crystal  space group  system  theory  remark  result
stannite-type copper zinc germanium selenide  -  tellurium incorporated on the copper sublattice (Te_Cu), 1 in 10  r2SCAN-L  doubtful: it includes the strain energy of another functional's geometry  substitution energy 2.47 eV
rhombohedral La3Pd4  R-3  neutral oxygen interstitial defect (O_i), 28-atom cell, Pd-rich  DFT-r2SCAN  -  defect formation energy -3.88 eV
Sc2Ni2Zn  -  slab cut parallel to the (010) plane, about 8 Å thick (on the ordered crystal's own axes), with Ir for the outermost Ni  HISS  -  density of states within about 0.2 eV of the Fermi level 0.424 states/eV per atom
triclinic Fe9O10  P-1  neutral iron self-interstitial (Fe_i), 38-atom cell  DFT (LDA)  not the ground state  density of states within about 0.4 eV of the Fermi level 0.745 states/eV per atom; spin polarisation near the Fermi level -51.86 %; net spin moment of the cell 76.1 μB; largest spin moment on one atom 3.620 μB
tetragonal LaRuIrB2  I-4m2  -  DFT-PBEsol  -  elastic constant C33 176.2 GPa; elastic constant C44 43.35 GPa; Poisson's ratio (Hill average) 0.255; longitudinal speed of sound in a polycrystal 4.953 km/s; transverse speed of sound in a polycrystal 2.841 km/s; elastic Debye temperature 378.1 K
monoclinic Rb6Tl3As2P  C2  -  vdW-DF3-opt1  -  volume 37.6 Å³ per atom
monoclinic Fe5Ni(010) slab  C2/m  3.6 Å film  DFT-HSE06  not the ground state  work function 3.39 eV
rhombohedral Co7Pt6  R-3m  -  DFT-r2SCAN  -  lattice constant a 4.754 Å; lattice constant c 26.03 Å; density 15.48 g/cm³; mean distance to the nearest neighbour 2.498 Å; shortest distance between two atoms 2.366 Å
Cu3Sn  Pm-3m  (111) surface, 4.4 Å film  DFT-PBEsol  -  work function 4.56 eV
yttrium disilicide  -  slab cut parallel to the (10-11) plane, about 8 Å thick, with Ge for the outermost Si  DFT-r2SCAN  -  computed band gap 0.00 eV
monoclinic tungsten diphosphide  -  strontium incorporated on the tungsten sublattice (Sr_W), 1 in 12  DFT-r2SCAN  -  substitution energy 3.14 eV
orthorhombic BaLaNO  Pca21  -  r2SCAN+rVV10  doubtful: it relaxed to a cell whose proportions differ from the given one's by over 8%  volume 23.1 Å³ per atom
triclinic Sr4Ca6PdIr3  P1  -  DFT-r2SCAN  -  volume 30.2 Å³ per atom
rhombohedral Hf3Ti3VN7  R3m  molybdenum incorporated on the hafnium sublattice (Mo_Hf) (site 1 of 3), 16.7% Mo  DFT-r2SCAN  -  density of states within about 0.4 eV of the Fermi level 0.451 states/eV per atom
Sn3Ge4  P-1  Tl substituting for Sn (site 3 of 3), 1 in 12  DFT-r2SCAN  -  density of states within about 0.4 eV of the Fermi level 0.122 states/eV per atom
monoclinic calcium metavanadate  C2/m  germanium incorporated on the oxygen sublattice (Ge_O) (site 3 of 3), 1 in 18  PBEsol+DMFT  -  largest lasting moment of a d shell in the paramagnet 1.035 μB; largest instantaneous moment of a d shell 1.665 μB
monoclinic MgSb2F8  C2/m  two-dimensional crystal, 2 layers  HSE06+D3  -  mean distance to the nearest neighbour 1.991 Å; height between the outermost atoms 7.966 Å; mean spacing of the layers 5.017 Å
monoclinic Pd4Au3In2(001) slab  C2/m  8.3 Å film  WC  -  work function 4.93 eV
orthorhombic Nb4Mo3Rh  Pmmm  tungsten incorporated on the niobium sublattice (W_Nb) (next to 4 Mo and 4 Rh), 1 in 16  DFT-r2SCAN  -  substitution energy 0.78 eV
orthorhombic Zr2TiRh3  Immm  -  DFT-PBEsol  -  bulk modulus 186 GPa
wolframite-type gallium tantalate  -  platinum incorporated on the gallium sublattice (Pt_Ga), 1 in 4  DFT-r2SCAN  -  substitution energy 5.21 eV
trigonal Ti10Ga6N  P-31m  niobium incorporated on the titanium sublattice (Nb_Ti) (site 1 of 3), 1 in 20  DFT-PBEsol  -  density of states within about 0.4 eV of the Fermi level 0.881 states/eV per atom
tetragonal BeSnSb2  I-42d  -  vdW-DF2  -  volume 31.0 Å³ per atom
Y4IrTe3  Cmmm  Lu substituting for Y (next to 2 Ir and 4 Te), 1 in 16  DFT-HSE06  doubtful: the cells may differ in a second way, such as a distortion that only some of them made, so their differences needn't come from the stated change  substitution energy 0.10 eV
monoclinic barium bismuthate  C2/m  carbon incorporated on the oxygen sublattice (C_O) (3-fold site), 16.7% C  DFT-r2SCAN  -  density of states within about 0.4 eV of the Fermi level 0.351 states/eV per atom
hexagonal Sc3RhIn3Sn2(10-10) slab  P-62m  12.7 Å film  rev-vdW-DF2  doubtful: it includes the strain energy of another functional's geometry  surface energy 0.84 J/m²
triclinic Pb4Sn3Te7  P-1  neutral tin vacancy defect (Vac_Sn) (site 1 of 2), 28-atom cell, from the pure elements  DFT-r2SCAN  doubtful: it includes the strain energy of another functional's geometry  defect formation energy 0.77 eV
monoclinic Zr2Mo3Si4(010) slab  P21/c  6.7 Å film  AM05  -  density of states within about 0.2 eV of the Fermi level 0.617 states/eV per atom
hexagonal Y10In3Te3  P-62m  neutral tellurium vacancy defect (Vac_Te), 32-atom cell, from the pure elements  DFT (LDA)  doubtful: it includes the strain energy of another functional's geometry  defect formation energy 4.52 eV
Ti2Nb3Ru5  -  slab cut parallel to the (100) plane, about 13 Å thick ({211} on the underlying cubic axes)  DFT-r2SCAN  -  density of states within about 0.2 eV of the Fermi level 0.674 states/eV per atom
orthorhombic VPt5Ni6(001) slab  Immm  5.6 Å film  PET-OMat-S (machine-learned potential)  -  surface energy 1.95 J/m²
orthorhombic nickel orthovanadate  Cmce  palladium incorporated on the nickel sublattice (Pd_Ni) (site 1 of 2), 1 in 6  DD-RSH-CAM  -  largest spin moment on one atom 1.834 μB